DFT results

r2SCAN meta-GGA gives NbN (Fm-3m) (in uniaxial strain normal to (100), lateral lattice held) (remark: in r2SCAN the structure is unstable, or nearly so, even before it's strained) a Nb-N bond length (most elongated bond of this type) under a tensile strain of 0% of 2.206 Å, a Nb-N bond length (most elongated bond of this type) under a tensile strain of 1.2% of 2.232 Å, a Nb-N bond length (most elongated bond of this type) under a tensile strain of 3% of 2.272 Å, a Nb-N bond length (most elongated bond of this type) under a tensile strain of 6% of 2.338 Å, a Nb-N bond length (most elongated bond of this type) under a tensile strain of 9% of 2.404 Å and a Nb-N bond length (most elongated bond of this type) under a tensile strain of 12% of 2.470 Å.